Computed values

At the HSE06 level, ScNiPdIn (space group F-43m) shows an enthalpy of formation of -0.74 eV/atom. According to PBEsol, InZr6Al (space group P4/mmm) has a volume per atom of 20.9 Å³/atom. According to r2SCAN, hexagonal LiRuAs (space group P6̄2m) has a calculated density of 7.149 g cm⁻³, an avg. NN distance rNN of 2.474 Å, a unit-cell parameter a of 6.525 Å, a c of 3.458 Å and a mean Li-site bond distance (CN = 11) of 2.745 Å. At the PET-OMAD-S (machine-learned potential) level, trigonal HgZnSe₂ (space group P3m1) shows a compression modulus of 55 GPa. According to HISS, tetragonal NiPtAl₄ (space group P4/mmm) has a DOS within ~0.4 eV of EF of 0.326 states/eV per atom and an energy relative to the composition-weighted average of PtAl₂ and NiAl₂ in their Fm3̄m forms of 7.450 meV atom⁻¹. At the r2SCAN level, tetragonal Mg₄RhNi (space group P4/mmm) shows a basal-plane ρe-ph at room temperature of 7.873 uOhm cm, a phonon-limited electrical resistivity ρc at room temperature of 6.180 uOhm cm, an electron-phonon coupling constant λ of 0.176 and an electron mean free path λ (300 K) of 19.59 nm. According to PBEsol, tetragonal CaZnSi₂N₄ (space group I4̄) has an electron effective mass m* of 0.34 m_e. At the PBEsol level, ZnTe (space group P6422) (+1.5% uniaxial strain along [0001]) shows a lowest q = 0 optical phonon frequency ν_opt (minus sign if imaginary) of 43.20 1/cm. At the LAK level, tetragonal CsLiMgS₂ (space group I4̄m2) shows a mh* (harmonic average over directions) of 1.717 m_e. At the WC level, AgAlTe2 (space group P42/m) shows a lowest q = 0 optical phonon frequency ν_opt (minus sign if imaginary) of 16.01 1/cm. According to PBEsol, cubic MnFeZn₂ (space group Fm3̄m) (remark: doubtful: the cell is unstable against strain in DFT) has a single-crystal elastic constant C11 of 139.4 GPa, a single-crystal elastic constant C12 of 159.4 GPa and a single-crystal elastic constant C44 of 123.6 GPa. According to r2SCAN, monoclinic Li₃TaO₄ (space group C2/m) (+1% biaxial strain in the (001) plane) has a total (electronic + ionic) dielectric constant of 47.5.